Computed values

1. gas-phase ion-pair formation e⁻ + SiCl3(OiPr) → SiCl2(OiPr)⁺ + Cl⁻ + e⁻: B2GP-PLYP-D3(BJ)//ωB97X-D3(BJ) (remark: not checked against measurements) E$_{th}$ (thermochemical, 0 K) 8.24 eV
2. dissociative attachment process e + CrO$_{2}$F → O + CrOF⁻ in the gas phase: ωB97M-V//ωB97X-D3(BJ) (remark: not checked against measurements; unsure, as CCSD(T) disagrees; the double hybrid and the other functionals disagree) E$_{th}$ (thermochemical, 0 K) 2.65 eV
3. gas-phase dissociative ionization e⁻ + SiH2(SMe) → SiH2⁺ + SMe + 2 e⁻: PBE0-D3(BJ)//ωB97X-D3(BJ) (remark: not checked against measurements) E$_{th}$ (thermochemical, 0 K) 11.85 eV
4. gas-phase dissociative electron attachment e⁻ + InBr3(NHMe2) → InBr2(NHMe2)⁻ + Br: r2SCAN-D4//ωB97X-D3(BJ) (remark: not checked against measurements) E$_{th}$ (thermochemical, 0 K) 0.85 eV
5. gas-phase dissociative ionization e⁻ + SiHEt3 → SiHEt2⁺ + C2H5 + 2 e⁻: CCSD(T)//ωB97X-D3(BJ) (remark: not checked against measurements) E$_{th}$ (thermochemical, 0 K) 10.26 eV
6. gas-phase EI fragmentation HfHCl$_{2}$ + e⁻ → [HfHCl]⁺ + Cl + 2e⁻: ωB97M-V//ωB97X-D3(BJ) (remark: not checked against measurements) E$_{th}$ (thermochemical, 0 K) 12.58 eV
7. formation of the CHClBr⁺/I⁻ ion pair in electron collisions with free CHClBrI molecules: B2GP-PLYP-D3(BJ)//ωB97X-D3(BJ) (remark: not checked against measurements) E$_{th}$ (thermochemical, 0 K) 7.09 eV
8. dissociative electron attachment to gas-phase Fe(CO)$_{2}$(NO)$_{2}$ forming NO⁻ and Fe(CO)$_{2}$(NO): B2GP-PLYP-D3(BJ)//ωB97X-D3(BJ) (remark: not checked against measurements) E$_{th}$ (thermochemical, 0 K) 1.35 eV
9. dissociative ionization of gaseous AlCl(NH$_{2}$) to AlCl⁺ + NH$_{2}$ + 2e⁻ by electron impact: B2GP-PLYP-D3(BJ)//ωB97X-D3(BJ) (remark: not checked against measurements) E$_{th}$ (thermochemical, 0 K) 11.63 eV
10. gas-phase dissociative electron attachment e⁻ + HfMeF → HfMe⁻ + F: r2SCAN-D4//ωB97X-D3(BJ) (remark: not checked against measurements; the spin-orbit correction may lower a closed shell slightly too much) E$_{th}$ (thermochemical, 0 K) 6.65 eV
11. gas-phase EI fragmentation SnCl(OH) + e⁻ → [Sn(OH)]⁺ + Cl + 2e⁻: CCSD(T)//ωB97X-D3(BJ) (remark: not checked against measurements) E$_{th}$ (thermochemical, 0 K) 10.84 eV
12. the gas-phase dissociative ionization e⁻ + AlMe3(AsH3) → AlMe2(AsH3) + CH3⁺ + 2 e⁻: ωB97M-V//ωB97X-D3(BJ) (remark: not checked against measurements) E$_{th}$ (thermochemical, 0 K) 13.43 eV